First-principles data

Formula; Symmetry; Case; Theory; Remark; Result; lab value
orthorhombic LiTaO3 (lithium tantalate); No. 62; -; DFT-PBE; -; "cell length a 5.115 Å; lattice parameter b 8.851 Å; cell parameter along the c axis 4.742 Å; ρ_calc 7.297 g/cc; mean NN distance 1.951 Å; closest interatomic contact involving tantalum 1.919 Å"; LiTaO3 (R3c): density = 7.5 g/cm³ (single crystal)
orthorhombic FePt3; No. 65; +4.5% biaxial strain in the (001) plane; PET-OMat-S (machine-learned potential); -; "ΔE vs. the undeformed cell 62.87 meV/atom; mean in-plane normal stress in the tension-positive convention 14.70 GPa"; -
YNbO4; Cmmm; -; SevenNet-0 (machine-learned potential); without LO-TO splitting; ω_max(Γ) 742 cm⁻¹; YNbO4 (M fergusonite (monoclinic), C2/c): highest zone-centre phonon = 832 cm⁻¹ (Raman-active modes only, Raman spectroscopy)
tetragonal BaHf4O12PbSr2; No. 139; +1% biaxial strain in the (001) plane, other dimensions held; DFT-PBE; -; "ΔE vs. the undeformed cell 3.178 meV/atom; mean in-plane normal stress in the tension-positive convention 3.809 GPa"; -
GaSe; -; sheet; PET-OMAD-S (machine-learned potential); -; wavenumber of the lowest-lying optical phonon at the Brillouin zone centre (negative if imaginary) 49.05 cm⁻¹; -
monoclinic GaInSTe; No. 6; -; DFT (r2SCAN); doubtful: it includes the strain energy of another functional's geometry; formation enthalpy -0.51 eV atom⁻¹; -
calcite-type sodium nitrate; -; -; DFT (r2SCAN); doubtful; directionally averaged hole effective mass (harmonic mean) 6.780 m0; -
S3SeSn2; -; free-standing 2D crystal, +3% biaxial strain in its plane; DFT-PBE; -; wavenumber of the lowest-lying optical phonon at the Brillouin zone centre (negative if imaginary) 65.09 cm⁻¹; -
cubic AgIn5S8; -; -; DFT-PBEsol; doubtful; average DOS within approximately ±0.4 eV of the Fermi level 0.035 states/eV per atom; -
hexagonal P4Sn3; No. 176; -; DFT (LDA); without LO-TO splitting; ω_max(Γ) 379 cm⁻¹; -
orthorhombic GeSn; No. 44; +3.6% uniaxial strain along [010]; DFT-PBEsol; -; mean atomic volume 29.1 A^3/atom; -
orthorhombic MgSSeZn; No. 25; -1% uniaxial strain along [001]; DFT-PBE; without LO-TO splitting; ω_max(Γ) 334 cm⁻¹; -
tetragonal O6SnSr2Ti; No. 87; +3% uniaxial strain along [001], other dimensions held; DFT-PBE; -; me* 0.54 m0; -
orthorhombic AlAsBSb; No. 25; +1% uniaxial strain along [010]; PET-OMAD-S (machine-learned potential); -; mean atomic volume 20.4 A^3/atom; -
monoclinic C6Hf2Ta3W; No. 5; -1% uniaxial strain along [100]; DFT-PBE; -; "cell length a 5.469 Å; lattice parameter b 9.596 Å; cell parameter along the c axis 5.533 Å; ρ_calc 14.02 g/cc; mean NN distance 2.233 Å; shortest C–X distance (X in the first shell) 2.222 Å"; -
Se4TaW; -; free-standing 2D crystal; DFT (LDA); -; average DOS within approximately ±0.2 eV of the Fermi level 0.580 states/eV per atom; -
hexagonal AlC2Nb3; No. 194; -; MACE-MPA-0 (machine-learned potential); -; formation enthalpy -0.58 eV atom⁻¹; -
InScO3; R32; on the lattice of InGaO3; DFT-PBE; -; me* 0.36 m0; -
trigonal Ge2Te5Y2; No. 164; -; DFT-PBEsol; -; me* 0.17 m0; -
monoclinic AsIn4PSb2; No. 6; +2% uniaxial strain along [100], other dimensions held; DFT-PBE; -; "mean NN distance 2.698 Å; shortest In–X distance (X in the first shell) 2.608 Å; longest In–neighbour distance in the first coordination sphere 2.894 Å"; -
orthorhombic Si2TaV; No. 71; -; DFT (r2SCAN); -; "average DOS within approximately ±0.2 eV of the Fermi level 0.530 states/eV per atom; mean carrier speed at the Fermi energy 5.943 10⁵ m/s"; -
SbNbTe4; -; sheet, +2% uniaxial strain in its plane, at right angles to a shortest lattice vector; DFT-PBEsol; -; workfunction 4.44 eV; -
inverse perovskite Ca3OPb; -; at 3 GPa; HSE03; -; calculated direct band gap 0.161 eV; -
rhombohedral GaIn3O6; No. 146; +1.12% shear strain between [0001] and [11-20]; PBE+D3(BJ); -; me* 0.14 m0; -